Q: What does r2SCAN+rVV10 give for a polar o-phase (Pca21) ZrO2 (010) film with 6 layers of metal ions and vacuum on both sides (c-axis polarization, NH-for-O substitution on both sides of the slab (2 per side, cell area 27 Å²)) (remark: not checked against measurements)?
A: The mean bond length in cation layer 1 (counted from the surface, mean of both faces) is 2.112 Å, the mean bond length in cation layer 2 (counted from the surface, mean of both faces) is 2.156 Å and the mean bond length in cation layer 3 (counted from the surface, mean of both faces) is 2.152 Å.

Q: What does r2SCAN+rVV10 give for a free-standing (101) film of 5 cation layers cut from tetragonal (P42/nmc) HfO2 (indexed on a 3.6 × 3.6 × 5.2 Å cell, with 4 HF taken up on each face per 45 Å² cell) (remark: not checked against measurements; it may have no barrier to the lower form; sensitive to the arrangement of H; only metastable)?
A: The mean bond length in cation layer 1 (counted from the face with the higher vacuum level) is 2.087 Å, the mean bond length in cation layer 2 (counted from the face with the higher vacuum level) is 2.125 Å, the mean bond length in cation layer 3 (counted from the face with the higher vacuum level) is 2.137 Å, the mean bond length in cation layer 4 (counted from the face with the higher vacuum level) is 2.122 Å and the mean bond length in cation layer 5 (counted from the face with the higher vacuum level) is 2.087 Å.

Task: estimate the r2SCAN+rVV10 result for a polar o-phase (Pca21) Hf0.5Zr0.5O2 (011) film with 8 layers of metal ions and vacuum on both sides (1 O removed per 37 Å² on each side and 2 F added for each one removed, polar axis along [001], Hf and Zr on alternating planes, faces identified by the as-cut polarization) (remark: not checked against measurements; the film left that phase as it relaxed, and what it became depends on the search).
Answer: mean bond length in cation layer 1 (counted from the polarization's positive face) 2.075 Å, mean bond length in cation layer 2 (counted from the polarization's positive face) 2.140 Å, mean bond length in cation layer 3 (counted from the polarization's positive face) 2.118 Å, mean bond length in cation layer 4 (counted from the polarization's positive face) 2.125 Å, mean bond length in cation layer 5 (counted from the polarization's positive face) 2.107 Å and mean bond length in cation layer 6 (counted from the polarization's positive face) 2.114 Å